According to GGA-PBE, tetragonal AgCu11Al4 (space group P-4m2) (+1.5% isotropic strain within the (001) plane) (remark: doubtful) has an E_strained − E_unstrained of 2.122 meV per atom. At the PBE+D4 level, NaCl-type LaAs (-1.5% isotropic strain within the (110) plane) shows an E_strained − E_unstrained of 5.889 meV per atom and a mean in-plane stress σ_∥ (positive = tensile) of -2.198 GPa. According to GGA-PBE, CaPbHfTiO6 (space group I-4) (-1% biaxial strain in the (110) plane) has an E_strained − E_unstrained of 3.047 meV per atom and a mean in-plane stress σ_∥ (positive = tensile) of -3.660 GPa. According to MACE-MPA-0 (machine-learned potential), a 2D sheet of SnSb2Te4 (biaxial in-plane strain ε = +1%) has an E_strained − E_unstrained of 1.161 meV per atom and an average in-plane stress σ_2D (+ tensile, − compressive) of 0.774 N/m. At the PBEsol+D3 level, LiSbS2 (space group R-3m) (-1% uniaxial strain along [11-20]) shows an E_strained − E_unstrained of 0.554 meV per atom and a uniaxial tensile stress (negative in compression) of -0.929 GPa. At the r2SCAN+D3(BJ)-ATM level, Cs2SnI6 double perovskite (+1% biaxial strain in (110), no Poisson relaxation) shows an E_strained − E_unstrained of 0.768 meV per atom and a mean in-plane stress σ_∥ (positive = tensile) of 0.267 GPa. At the Tersoff (force field) level, monoclinic ordered Si0.5Ge0.5 (space group Cm) (uniaxially strained by +2.4% along [010], zero transverse strain) shows an E_strained − E_unstrained of 6.358 meV per atom and a uniaxial tensile stress (negative in compression) of 3.925 GPa. At the PET-OMAD-S+D3(BJ) (machine-learned potential) level, orthorhombic Zr3N2O3 (space group Cmc21) (-2.25% biaxial strain in (001), no Poisson relaxation) shows an E_strained − E_unstrained of 21.27 meV per atom and a mean in-plane stress σ_∥ (positive = tensile) of -11.41 GPa. According to r2SCAN meta-GGA, a sheet of Sb2STe2 (-2.4% biaxial strain in its plane) has an E_strained − E_unstrained of 5.779 meV per atom and an average in-plane stress σ_2D (+ tensile, − compressive) of -1.242 N/m. According to GFN1-xTB (tight binding), trigonal Ga3Al3P2As4 (space group P3m1) (+1.12% [1-100]/[0001] shear strain) has an E_strained − E_unstrained of 0.225 meV per atom and a σ_shear of 0.289 GPa. At the GGA-PBE level, anti-Ruddlesden-Popper Ba4Sb2O (+3% uniaxial strain parallel to [110]) shows an E_strained − E_unstrained of 5.406 meV per atom and a uniaxial tensile stress (negative in compression) of 1.579 GPa. According to GGA-PBEsol, MgCd4O5 (space group P63mc) (+3.6% shear strain between [11-20] and [0001]) has an E_strained − E_unstrained of 1.101 meV per atom and a σ_shear of 0.641 GPa. At the DFT-LDA level, tetragonal ordered Ga0.5Al0.5N (space group P4/mmm) (-3% uniaxial strain parallel to [001]) shows an E_strained − E_unstrained of 8.663 meV per atom and a uniaxial tensile stress (negative in compression) of -11.15 GPa. According to MACE-MPA-0 (machine-learned potential), trigonal ZrSiC2 (space group P3m1) (+1% isotropic strain within the (0001) plane) has an E_strained − E_unstrained of 2.125 meV per atom and a mean in-plane stress σ_∥ (positive = tensile) of 2.457 GPa. At the PBE+D3 level, 1T-SnSe2 (space group P-3m1) (+0.5% uniaxial strain parallel to [11-20]) shows an E_strained − E_unstrained of 0.181 meV per atom and a uniaxial tensile stress (negative in compression) of 0.430 GPa. At the r2SCAN meta-GGA level, cubic Ba2ZrTiO6 (space group Fm-3m) (-1% uniaxial strain parallel to [111]) shows an E_strained − E_unstrained of 1.290 meV per atom and a uniaxial tensile stress (negative in compression) of -2.729 GPa. At the GGA-PBE level, monoclinic Ge2InSbTe5 (space group Cm) (+4.5% isotropic strain within the (100) plane) shows an E_strained − E_unstrained of 19.57 meV per atom and a mean in-plane stress σ_∥ (positive = tensile) of 1.840 GPa. At the PET-OMat-S (machine-learned potential) level, orthorhombic Ta7TiC8 (space group Pmmm) (+1.6% isotropic strain within the (001) plane) shows an E_strained − E_unstrained of 10.13 meV per atom and a mean in-plane stress σ_∥ (positive = tensile) of 8.939 GPa. According to GGA-PBEsol, tetragonal ordered Hf0.5Zr0.5O2 (space group P-4m2) (-1.6% uniaxial strain parallel to [110]) has an E_strained − E_unstrained of 4.126 meV per atom and a uniaxial tensile stress (negative in compression) of -7.245 GPa. According to SevenNet-l3i5 (machine-learned potential), Na3As-type Na3Sb (-1.2% isotropic strain within the (11-20) plane) has an E_strained − E_unstrained of 1.020 meV per atom and a mean in-plane stress σ_∥ (positive = tensile) of -0.468 GPa. At the MACE-MPA-0+D3(BJ) (machine-learned potential) level, tetragonal Hg2SnSe4 (space group I-4) (-2% isotropic strain within the (001) plane) shows an E_strained − E_unstrained of 3.321 meV per atom and a mean in-plane stress σ_∥ (positive = tensile) of -0.962 GPa. At the PET-OMAD-S (machine-learned potential) level, A15 Nb3Ga (space group Pm-3n) (+3% uniaxial strain along [001], other dimensions held) shows an E_strained − E_unstrained of 10.18 meV per atom and a uniaxial tensile stress (negative in compression) of 6.154 GPa. At the SevenNet-0 (machine-learned potential) level, monoclinic CdZn3Se2Te2 (space group Pm) (-2.4% isotropic strain within the (001) plane) shows an E_strained − E_unstrained of 6.907 meV per atom and a mean in-plane stress σ_∥ (positive = tensile) of -1.633 GPa. At the CHGNet 0.3.0 (machine-learned potential) level, magnetite (Fe3O4) (space group Fd-3m) (uniaxially strained by +2.4% along [111], zero transverse strain) (remark: not the ground state) shows an E_strained − E_unstrained of -2.699 meV per atom and a uniaxial tensile stress (negative in compression) of 1.723 GPa. According to GFN1-xTB (tight binding), orthorhombic Al3P2As (space group Imm2) (+1.6% isotropic strain within the (001) plane) has an E_strained − E_unstrained of 3.137 meV per atom and a mean in-plane stress σ_∥ (positive = tensile) of 1.432 GPa. At the PET-MAD-S 1.6 (machine-learned potential) level, tetragonal ZrCuSi2 (space group P4/nmm) (-1% isotropic strain within the (001) plane) shows an E_strained − E_unstrained of 2.196 meV per atom and a mean in-plane stress σ_∥ (positive = tensile) of -2.334 GPa. According to PET-OMat-S (machine-learned potential), TaVN2 (space group P-6) (+1.8% shear strain between [1-100] and [11-20]) has an E_strained − E_unstrained of 1.285 meV per atom and a σ_shear of 2.267 GPa. At the MACE-MPA-0 (machine-learned potential) level, orthorhombic Ag3Zn3CdSn (space group Pmm2) (+0.8% isotropic strain within the (100) plane) shows an E_strained − E_unstrained of 0.550 meV per atom and a mean in-plane stress σ_∥ (positive = tensile) of 0.553 GPa. At the PET-OMat-S+D3(BJ) (machine-learned potential) level, monoclinic SnGeSiN4 (space group Cm) (+1% biaxial strain in (001), no Poisson relaxation) shows an E_strained − E_unstrained of 3.678 meV per atom and a mean in-plane stress σ_∥ (positive = tensile) of 5.502 GPa. According to rigid-ion Morse (force field), trigonal NiZn5O6 (space group P3m1) (-2% isotropic strain within the (0001) plane) has an E_strained − E_unstrained of 5.800 meV per atom and a mean in-plane stress σ_∥ (positive = tensile) of -4.107 GPa. According to PET-OMat-S (machine-learned potential), BaMnPbBi (space group Imm2) (+1.2% uniaxial strain along [001]) (remark: doubtful: it relaxed to a cell whose proportions differ from the given one's by over 8%) has an E_strained − E_unstrained of 0.141 meV per atom and a uniaxial tensile stress (negative in compression) of 0.156 GPa. At the PW91 level, monoclinic HfO2 (space group P21/c) (-2% isotropic strain within the (001) plane) shows an E_strained − E_unstrained of 11.36 meV per atom and a mean in-plane stress σ_∥ (positive = tensile) of -8.035 GPa.